First-principles data

r2SCAN on r2SCAN+rVV10 geometries run on bare Ru(0001), surface Ru atom (bonded to 9 Ru, and to C of the adsorbate; level with the adsorbate-free surface's top heavy atom) beside intact adsorbed CF3COOH, coverage 0.99 per nm² finished: net Bader charge of the ruthenium atom in the ground state = 0.08 e, Bader charge of Ru with the core hole (hole charge included) = -0.24 e
r2SCAN on r2SCAN+rVV10 geometries run on pristine RuAl (110) facet, surface Ru atom (bonded to 6 Al and 4 Ru, and to C of the adsorbate; 0.1 Å above the adsorbate-free surface's top heavy atom; one of 2 alike) beside intact adsorbed CF, surface concentration Γ = 1.00 nm⁻² (remark: at best metastable, as a reacted form is lower) finished: net Bader charge of the ruthenium atom in the ground state = -1.27 e, Bader charge of Ru with the core hole (hole charge included) = -1.24 e
DFT (r2SCAN) run on Ru_i in amorphous Ta75Si25, relaxed from the largest voids, site-averaged (remark: a learned potential made the glass) finished: net Bader charge on Ru at the saddle point of the lowest-barrier jump = -1.30 e, Bader volume of Ru at the transition state of the easiest hop = 18.8 Å^3, Ru magmom at the transition state of the easiest hop = 0.0 Bohr magnetons, d_NN(Ru) at the saddle point of the lowest-barrier hop = 2.38 Å
DFT (r2SCAN) run on cubic Cu [Fm-3m], Ru_{Cu} center finished: net Bader charge of ruthenium = -0.23 e, μ(Ru) = 0.0 Bohr magnetons, relaxation volume = 3.1 Å^3, shortest ruthenium-copper distance = 2.56 Å
DFT (r2SCAN) run on IrO2 [P42/mnm], interstitial Ru finished: net Bader charge of ruthenium = 1.34 e, μ(Ru) = 0.0 Bohr magnetons, relaxation volume = 13.1 Å^3, shortest ruthenium-oxygen distance = 1.99 Å, shortest ruthenium-iridium distance = 2.44 Å
r2SCAN+rVV10 run on lone Ru atom on a substrate-free h-BN monolayer having a single vacancy at an N site, adsorption site on approach from below finished: Q_B(Ru) = -0.45 e, Hirshfeld moment on Ru = 0.93 Bohr magnetons, net spin magnetization = 1 Bohr magnetons, r_min(Ru–B) = 1.97 Å